the third intermediate in the aqueous cleavage of the Si-N bond of Si(NH2)2F-NHSiH3 (a cluster model of silicon nitride) by water (helped by NH4⁺) (3 further explicit waters, etchant at 1 mol/L, associative path; at this point: adduct) was studied in ωB97M-V/SMD//B3LYP-D4, where its Si-N Wiberg bond order (bond to the leaving group) equals 0.76, its intrinsic atomic orbital charge on the central Si equals 1.81 e, its intrinsic atomic orbital charge on the leaving N equals -1.19 e and its Si-O Wiberg bond order (new bond) equals 0.67.

the second intermediate for Si-N bond breaking in wet etching of silicon nitride by aqueous HF2⁻ (cluster model SiF3-NH2) (3 further explicit waters, etchant at 1 mol/L, associative path; at this point: adduct) was studied in ωB97M-V/SMD//B3LYP-D4, where its Si-N Wiberg bond order (bond to the leaving group) equals 0.49, its intrinsic atomic orbital charge on the central Si equals 2.08 e and its intrinsic atomic orbital charge on the leaving N equals -0.80 e.

Within ωB97M-V/SMD//B3LYP-D4, the fourth transition state in the aqueous cleavage of the Si-N bond of Si(OH)3-N(SiH3)2 (a cluster model of silicon nitride) by HF with H3PO4 (3 further explicit waters, etchant at 1 mol/L, its parts already together, associative path; at this point: H transfer) is found to have a Si-N Wiberg bond order (bond to the leaving group) of 0.52, an intrinsic atomic orbital charge on the central Si of 1.89 e and an intrinsic atomic orbital charge on the leaving N of -1.11 e.

the eighth transition state in the aqueous cleavage of the Si-N bond of Si(NH2)3-NHSi(CH3)3 (a cluster model of SiCN) by H3PO4 (3 further explicit waters, etchant at 1 mol/L, associative path; at this point: H transfer) was studied in ωB97M-V/SMD//B3LYP-D4, where its Si-N Wiberg bond order (bond to the leaving group) equals 0.43, its intrinsic atomic orbital charge on the central Si equals 1.73 e and its intrinsic atomic orbital charge on the leaving N equals -0.91 e.

the fourth transition state in the aqueous cleavage of the Si-N bond of Si(NH2)F2-N(SiH3)2 (a cluster model of silicon nitride) by acid hydrolysis with H3O⁺ (3 further explicit waters, etchant at 1 mol/L, associative path; at this point: Si-N breaks) was studied in ωB97M-V/SMD//B3LYP-D4, where its Si-N Wiberg bond order (bond to the leaving group) equals 0.12, its intrinsic atomic orbital charge on the central Si equals 2.03 e and its intrinsic atomic orbital charge on the leaving N equals -1.16 e.

Within ωB97M-V/SMD//B3LYP-D4, the second transition state in the aqueous cleavage of the Si-N bond of Si(NH2)3-NHSiH3 (a cluster model of silicon nitride) by water (helped by F⁻) (3 further explicit waters, etchant at 1 mol/L, associative path; at this point: H transfer) is found to have a Si-N Wiberg bond order (bond to the leaving group) of 0.52, an intrinsic atomic orbital charge on the central Si of 1.71 e and an intrinsic atomic orbital charge on the leaving N of -1.05 e.

Within ωB97M-V/SMD//B3LYP-D4, transition state 3 for aqueous-phase rupture of the Si–N bond by NH2O⁻ in a Si(OH)3-NHSiH3 cluster representing silicon nitride (3 further explicit waters, etchant at 1 mol/L, associative path; at this point: Si-N breaks and H transfer) is found to have a Si-N Wiberg bond order (bond to the leaving group) of 0.31, an intrinsic atomic orbital charge on the central Si of 1.83 e and an intrinsic atomic orbital charge on the leaving N of -0.95 e.

Within ωB97M-V/SMD//B3LYP-D4, the second transition state in the aqueous cleavage of the Si-N bond of Si(NH2)3-N(SiH3)2 (a cluster model of silicon nitride) by HF with H3PO4 (3 further explicit waters, etchant at 1 mol/L, its parts already together, associative path; at this point: H transfer) is found to have a Si-N Wiberg bond order (bond to the leaving group) of 0.74, an intrinsic atomic orbital charge on the central Si of 1.77 e and an intrinsic atomic orbital charge on the leaving N of -1.32 e.

the first intermediate formed when HF2⁻ cleaves the Si-N bond of Si(OH)3-NHSiH3 (a silicon nitride model cluster) in water (3 further explicit waters, etchant at 1 mol/L, associative path; at this point: adduct) was studied in ωB97M-V/SMD//B3LYP-D4, where its Si-N Wiberg bond order (bond to the leaving group) equals 0.70, its intrinsic atomic orbital charge on the central Si equals 1.86 e, its intrinsic atomic orbital charge on the leaving N equals -1.18 e and its Si-F Wiberg bond order (new bond) equals 0.45.

Within ωB97M-V/SMD//B3LYP-D4, the second transition state in the aqueous cleavage of the Si-N bond of Si(NH2)(OH)2-N(SiH3)2 (a cluster model of silicon nitride) by HF with H3O⁺ (3 further explicit waters, etchant at 1 mol/L, its parts already together, associative path; at this point: H transfer) is found to have a Si-N Wiberg bond order (bond to the leaving group) of 0.59, an intrinsic atomic orbital charge on the central Si of 1.86 e and an intrinsic atomic orbital charge on the leaving N of -1.22 e.

Within ωB97M-V/SMD//B3LYP-D4, the third transition state in the aqueous cleavage of the Si-N bond of Si(NH2)2(OH)-NHSiH3 (a cluster model of silicon nitride) by NH2OH (by its O) (3 further explicit waters, etchant at 1 mol/L, associative path; at this point: 2 H transfers) is found to have a Si-N Wiberg bond order (bond to the leaving group) of 0.51, an intrinsic atomic orbital charge on the central Si of 1.76 e and an intrinsic atomic orbital charge on the leaving N of -1.02 e.

Within ωB97M-V/SMD//B3LYP-D4, the first transition state in the aqueous cleavage of the Si-N bond of Si(OH)3-NHSi(OH)3 (a cluster model of silicon nitride) by acid hydrolysis with H3O⁺ (3 further explicit waters, etchant at 1 mol/L, associative path; at this point: Si-O forms) is found to have a Si-N Wiberg bond order (bond to the leaving group) of 0.52, an intrinsic atomic orbital charge on the central Si of 1.88 e, an intrinsic atomic orbital charge on the leaving N of -0.97 e and a Si-O Wiberg bond order (forming bond) of 0.20.

transition state 3 for aqueous-phase rupture of the Si–N bond by H3PO4 in a Si(NH2)F2-NH2 cluster representing silicon nitride (3 further explicit waters, etchant at 1 mol/L, associative path; at this point: H transfer) was studied in ωB97M-V/SMD//B3LYP-D4, where its Si-N Wiberg bond order (bond to the leaving group) equals 0.45, its intrinsic atomic orbital charge on the central Si equals 1.96 e and its intrinsic atomic orbital charge on the leaving N equals -0.78 e.

Within ωB97M-V/SMD//B3LYP-D4, the fourth transition state in the aqueous cleavage of the Si-N bond of Si(OH)2F-NHSiH3 (a cluster model of silicon nitride) by water (helped by H3PO4) (3 further explicit waters, etchant at 1 mol/L, associative path; at this point: Si-N breaks) is found to have a Si-N Wiberg bond order (bond to the leaving group) of 0.07, an intrinsic atomic orbital charge on the central Si of 1.98 e and an intrinsic atomic orbital charge on the leaving N of -1.02 e.

Within ωB97M-V/SMD//B3LYP-D4, the first transition state in the aqueous cleavage of the Si-N bond of Si(NH2)3-NH2 (a cluster model of silicon nitride) by F⁻ (3 further explicit waters, etchant at 1 mol/L, associative path; at this point: Si-F forms) is found to have a Si-N Wiberg bond order (bond to the leaving group) of 0.71, an intrinsic atomic orbital charge on the central Si of 1.73 e, an intrinsic atomic orbital charge on the leaving N of -1.00 e and a Si-F Wiberg bond order (forming bond) of 0.16.

the second transition state in the aqueous cleavage of the Si-N bond of Si(OH)3-NH2 (a cluster model of silicon nitride) by water (helped by F⁻) (3 further explicit waters, etchant at 1 mol/L, associative path; at this point: Si-N breaks and H transfer) was studied in ωB97M-V/SMD//B3LYP-D4, where its Si-N Wiberg bond order (bond to the leaving group) equals 0.21, its intrinsic atomic orbital charge on the central Si equals 1.84 e and its intrinsic atomic orbital charge on the leaving N equals -0.80 e.